Calculated properties

- NaCl-type MgO with 4 Be substituted for Mg per 16 formula units, one quasi-random cell, (111) film clamped to the lattice of TiN, space group P1, pseudocubic axes a ≤ b ≤ c: DFT (LDA) (remark: not checked against measurements; for one orientation of the dopants) cell length a 4.142 Å, unit cell parameter b 4.147 Å, lattice parameter c 4.170 Å, cell volume per formula unit 17.89 Å^3, largest deviation of α, β or γ from 90° 2.0 degrees
- an isolated pair of neutral O and Bi atoms, lowest electronic state found, classical scattering by the repulsive part of the potential, Bi striking O at rest, by laboratory energy: scalar-relativistic r²SCAN (remark: not checked against measurements) nuclear stopping power per unit atomic number density at 1406 eV 635 eV Å², nuclear stopping power per unit atomic number density at 4219 eV 1150 eV Å², nuclear stopping power per unit atomic number density at 14062 eV 1950 eV Å², nuclear stopping power per unit atomic number density at 42186 eV 2800 eV Å²
- Ni<sub>3</sub>Si (space group Pm-3m): r²SCAN+rVV10//rev-vdW-DF2 formation enthalpy -0.45 eV per atom; vs experiment: formation enthalpy -35.5 kcal/mol, or -0.385 eV/atom (298 K)
- TiN (space group Fm-3m), substrate-free layer, 1.8 nm thick, parallel to the (110) plane, thickness 12 ML, temperature 300 K, current direction [001]: PBEsol on rescaled r²SCAN geometries (remark: not checked against measurements; functionals differ widely on its moments) conductance per unit width in the ballistic limit 23.7 G₀/nm, area-normalized ballistic conductance 1.03 ×10¹⁵ S/m², Sharvin conductance per unit area relative to the bulk value 0.908, (σ/τ)/(σ/τ)_bulk at equal constant τ 0.740
- neutral loss of OH on electron ionization of gaseous Ru(OH)<sub>4</sub> (products: Ru(OH)<sub>3</sub>⁺ + OH + 2 e⁻): ωB97M-V//ωB97X-D3(BJ) (remark: not checked against measurements) E<sub>th</sub> (thermochemical, 0 K) 11.40 eV
- substrate-free ZrO<sub>2</sub> film 6 cation layers thick, cut parallel to the (-111) plane of the monoclinic P21/c crystal, 2 Zr of the second cation layer replaced by La, with 1 O vacancy, per 44 Å² cell, no adsorbates: r²SCAN+rVV10 (remark: not checked against measurements) mean effective co-ordination number of lanthanum 7.35, average La–ligand distance in the first coordination shell 2.450 Å, mean QTAIM charge of La 2.13 e, shortest interatomic distance d(La–La) 3.37 Å, nearest oxygen vacancy–lanthanum distance 4.14 Å, average change in bond vectors far from the dopants 0.11 Å
- hydroxylated (-111) face of monoclinic-phase HfO<sub>2</sub> bearing 2.3 terminal and 2.3 bridging OH groups per square nanometer, C atom (bonded to H, 2 C and Mg, and to Hf of the surface) of intact adsorbed MgCp2, θ = 0.76 nm⁻²: HSE06 ΔSCF on r²SCAN+rVV10 geometries (remark: not checked against measurements; partly dissociated, with a bond stretched by over 18%) C 1s XPS chemical shift vs. C bonded to H, 2 C and Mg in gaseous Cp2Mg -1.50 eV
- native oxide of tungsten, modeled as amorphous WO<sub>3</sub> with 4.1 OH per nm², reaction C2H5O* → C2H4 + O* + H* at a full inhibitor layer of ethanol (bound by EtOH + OH* → C2H5O* + H2O; 3.4 per nm²), A = 1.46 nm² per cell: optB88-vdW//r²SCAN+rVV10 (remark: r2SCAN+rVV10 missed its lab check on layers' densities and losses; a lower path may exist; may be too low, as electrons probably enter the slab's coarsely sampled conduction band; one patch of a glass that a learned potential made) activation barrier 1.68 eV
- Si(111) with a monolayer of H (one on each outermost Si atom), etch step (*Si)GeH2Cl + HCl(g) → *SiH + GeH2Cl2(g) (HCl breaking the last Ge-Si back bond), simulation cell of 1.15 nm²: r²SCAN+rVV10 (remark: its k-points omit Γ, so the gap may be too wide) lowest unoccupied eigenvalue of the reacted slab, referenced to the vacuum level, with no gas-phase products present -3.62 eV
- the reaction Mo(NH)Cl2* + H* → Mo(NH)Cl* + HCl* on Mo/N-terminated β-Mo2N(001): harmonic transition-state theory on rev-vdW-DF2 (remark: this method missed its lab check on barriers; the saddle is only one stage's, and another may be higher; DFT didn't follow the whole path) log10 of the forward reaction rate per site in s⁻¹ at unit coverages and 200 °C -13.5, log10 of the forward reaction rate per site in s⁻¹ at unit coverages and 300 °C -8.9, log10 of the forward reaction rate per site in s⁻¹ at unit coverages and 400 °C -5.6, common logarithm of the rate constant of the back reaction in s⁻¹ per site, at 300 °C and unit coverages 4.6
- CCHCHCHC(C)CHC adsorbed on the Ru(0001) surface precovered with 2.0 × 10^14 CN/cm², in-plane cell area 1.02 nm²: rev-vdW-DF2 net adsorbate charge (Bader partitioning of the electron density) -1.38 e, work-function difference between the surface with and without the adsorbate -0.67 eV, top harmonic vibrational frequency of the adsorbed species 3065 cm^-1
- amorphous InGaZnO4 of low density (5.24 g/cm³), In atom (bonded to 6 O; 3.54 Å from the defect) at an O vacancy (charge +2; the missing O was bonded to 1 In, 1 Ga and 1 Zn; nearest metals In at 2.2 Å, Zn at 2.2 Å, Ga at 2.8 Å, Zn at 3.1 Å and In at 3.5 Å): HSE06 on r²SCAN geometries (remark: such values missed their lab check, which had only other elements; a learned potential made the glass; includes a lasting rearrangement of the glass) quadrupole coupling constant C_Q of ¹¹⁵In 160 MHz
- amorphous InGaZnO_x (In/Ga/Zn molar ratio 2/1/1), H atom (neighbours In at 1.78 Å (which has 4 O), Zn at 1.88 Å (4 O); nearest O at 2.52 and 2.63 Å) at an O vacancy holding one H (charge -1; as H on metal; the missing O was bonded to 3 In and 1 Zn; nearest metals In at 2.0 Å, In at 2.1 Å, Zn at 2.3 Å, In at 2.5 Å and Zn at 3.3 Å): HSE06 on r²SCAN geometries (remark: such values missed their lab check, which had only other elements; a learned potential made the glass; it may ionize in a larger cell; metals trap two of the electrons, and in HSE06 such forms are almost never as stable as charge +1; includes a lasting rearrangement of the glass) ²H QCC (C_Q) 0.055 MHz, electric field gradient asymmetry parameter 0.29
- La<sub>7</sub>Ni<sub>16</sub> (space group I-42m), r2SCAN lattice parameters and atomic positions: r²SCAN+SOC + Boltzmann transport with a constant mean free path (remark: the same calculation in r2SCAN missed its lab check) Hall carrier density at 295 K from the absolute value of the average Hall coefficient 1.56 ×10²² cm⁻³, Hall mobility per nm of mean free path at 295 K 1.21 cm²/Vs
- amorphous GaZnO_x (Ga/Zn = 1/1), Ga atom (neighbours O at 1.79, 1.83 and 1.86 Å; nearest metal Zn at 2.69 Å; 1.68 Å from the defect) with the most spin in its sphere at an O vacancy (charge +1; the missing O was bonded to 2 Ga and 1 Zn; nearest metals Ga at 1.7 Å, Ga at 1.9 Å, Zn at 2.6 Å, Zn at 2.8 Å and Ga at 3.3 Å): LAK on r²SCAN geometries (remark: a learned potential made the glass; it may ionize in a larger cell; this form is never the stable one in HSE06) N<sub>s</sub>↑ − N<sub>s</sub>↓ in the atom's PAW sphere 0.075 electrons, p-orbital spin population in the atom's PAW sphere 0.081 electrons, spin-up minus spin-down d occupation in the atom's PAW sphere 0.010 electrons
- electron-impact cracking of TaOBr gas to TaBr⁺ + O + 2e⁻: r²SCAN-D4//ωB97X-D3(BJ) (remark: not checked against measurements; a ground state's spin is unsure) E<sub>th</sub> (thermochemical, 0 K) 15.48 eV
- formation of the AlBr⁺/I⁻ ion pair in electron collisions with free AlBrI molecules: CCSD(T)//ωB97X-D3(BJ) (remark: not checked against measurements) E<sub>th</sub> (thermochemical, 0 K) 7.64 eV
- gas-phase reaction Ti(MeCp)H3 → Ti(MeCp)H2 + H: a collision-limit estimate on ωB97M-V//PBE0-D3(BJ) (remark: not checked against measurements) upper limit of log10 k∞ (k∞ in s⁻¹) at 200 °C -7.9, upper limit of log10 k∞ (k∞ in s⁻¹) at 300 °C -3.4, upper limit of log10 k∞ (k∞ in s⁻¹) at 400 °C -0.3
- ZrB<sub>2</sub> (space group P6/mmm), vacancy-mediated migration of Ni, substituting for Zr, as a complex with a vacant Zr site: RPBE on r²SCAN geometries (remark: not checked against measurements; an upper bound; a lower path may be missing; activation energies built on it missed their lab check) E<sub>m</sub> in the (001) plane 3.98 eV, peak energy of the highest impurity–vacancy exchange step, measured from the most strongly bound impurity–vacancy pair 0.81 eV
- clean (0001) facet of Co, reaction Ru(tmm)(CO)3 → Ru(tmm)(CO)2* + CO* (Ru(tmm)(CO)3 = tricarbonyl(trimethylenemethane)ruthenium) at a full inhibitor layer of 3-hexyne (bound by hexyne → C6H9* + ½ H2; 3.4 per nm²), A = 1.47 nm² per cell: optB88-vdW//r²SCAN+rVV10 (remark: not checked against measurements; the top may be a constrained point on the way into the layer) saddle-point energy relative to the isolated reactants 1.85 eV, TS energy on the inhibited surface relative to that on the uninhibited surface, each at its best site 4.07 eV
- BN (space group F-43m), coherent twin boundary on (111), a rotation twin, under 3% compressive strain along the plane's normal, counting the work against that constant stress: LDA on r²SCAN geometries fault-induced potential step ΔV (electron potential energy), crossing towards the cation face 0.040 eV
- the reaction Al(Me-amd)(C2H5)2* → Al(Me-amd)(C2H5)* + C2H5* on Al-terminated RuAl(100), Me-amd: N,N'-dimethylacetamidinate: optB88-vdW//rev-vdW-DF2 (remark: this method puts whole depositions too far uphill) energy of reaction with all species adsorbed separately -0.15 eV
- gaseous W(CO)5(PH3), name: pentacarbonyl(phosphine)tungsten: PBE0-D3(BJ)//ωB97X-D3(BJ) (remark: not checked against measurements; the ion is at best metastable) adiabatic electron affinity EA_ad 0.69 eV, VDE of the anion 0.78 eV
- SnF<sub>4</sub>(001), ligand transfer F* + Al(CH3)3 → CH3* + AlF(CH3)2, which hands CH3 to a top Sn atom (originally bonded to 6 F), surface area of 1.65 nm² per cell: RPBE//r²SCAN+rVV10 (remark: not checked against measurements) net reaction energy including product desorption, relative to the separated reactants -1.84 eV, reaction energy before product desorption, relative to the separated reactants -2.00 eV, energy to desorb the gaseous product 0.16 eV
- clean (110) facet of Mo, H2O adsorbed on a full inhibitor layer of acetylacetone (enol) (bound by Hacac → C5H7O2* + ½ H2; 3.3 per nm²), A = 1.54 nm² per cell: r²SCAN+rVV10 (remark: includes a rearrangement of the surface; the reference surface relaxed to a lower form) adsorption-induced change in cell dipole moment, positive with the positive end outward 0.03 e Å, adsorbate-induced work function shift -0.04 eV, zero-point energy correction to the adsorption energy 0.12 eV, entropy of adsorption in the harmonic approximation at 250 °C and 1 bar -164 J/(mol K)
- β-Ga<sub>2</sub>O<sub>3</sub>:F (C2/m, [F] = 6.3×10²⁰ cm⁻³, on 1.11% of O sites), neutral dopant in a periodic supercell, site coordinated by 3 Ga (1 tetrahedral), undoped r2SCAN lattice parameters, C<sub>s</sub> site symmetry, without SOC: LAK on r²SCAN geometries (remark: not checked against measurements; another form is close in energy, and other methods may prefer it) number of conduction electrons per impurity atom 1
- gas-phase ion-pair formation e⁻ + SiHMe(OEt) → SiH(OEt)⁺ + CH3⁻ + e⁻: r²SCAN-D4//ωB97X-D3(BJ) (remark: not checked against measurements) E<sub>th</sub> (thermochemical, 0 K) 10.52 eV
- zinc-blende GaP (space group F-43m), Tc on Ga's site, net spin 1 μB at charge +1 and 0 μB at charge 0: HISS (remark: this method missed its lab check) ε(+/0) − E<sub>v</sub> 0.35 eV, E<sub>c</sub> − ε(+/0) 2.19 eV
- zinc-blende SiGe (space group F-43m), vacancy of Si next to interstitial H, an ordered alloy, charge 0, spin 1/2, about Cs symmetry, nucleus: Si with 4 Ge at 2.40 to 2.41 Å, 6.08 Å from the atom with the most spin, mean of 2 alike: hybrid DFT (HSE06) (remark: the isotropic part lacks core polarization) A<sub>iso</sub>(²⁹Si) -12.0 MHz, anisotropic ²⁹Si hyperfine constant b (A∥ = a + 2b) -2.43 MHz
- I loss from SiIN(C(CH<sub>3</sub>)(NCH(CH<sub>3</sub>)<sub>2</sub>))(CH(CH<sub>3</sub>)<sub>2</sub>)* to give SiN(C(CH<sub>3</sub>)(NCH(CH<sub>3</sub>)<sub>2</sub>))(CH(CH<sub>3</sub>)<sub>2</sub>)* and I* on Ni-terminated δ-Ni<sub>2</sub>Si(100) (cell with b < a < c): harmonic transition-state theory on rev-vdW-DF2 (remark: this method missed its lab check on barriers; the surface itself rearranges; the barrier may be too low, as DFT didn't follow the whole path) common logarithm of the rate constant of the back reaction in s⁻¹ per site, at 300 °C and unit coverages 5.6
- HCl-adsorbed hydroxylated β-Ga<sub>2</sub>O<sub>3</sub>(010) (2.9 HCl/nm² on a surface with 5.8 terminal and 5.8 bridging OH/nm²), removal of one surface atom as H2O(g), surface area of 1.37 nm² per cell: HSE06//r²SCAN+rVV10 (remark: not checked against measurements; an upper bound) removal energy at the easiest site found, with any ligands taken from the surface 0.34 eV
- wurtzite-structure AlN with 8.33% of its cation sites occupied by La, (0001) growth plane, +2% biaxial strain, disorder represented by a single quasi-random Al<sub>44</sub>La<sub>4</sub>N<sub>48</sub> supercell: DFT (LDA) (remark: not checked against measurements) √(C<sub>33</sub>^D/ρ) 9.24 km/s